{"compound": "Cu3Si", "space_group": "Pmmn", "method": "GGA-PBEsol", "mean atomic volume [Å³ per atom]": 11.5}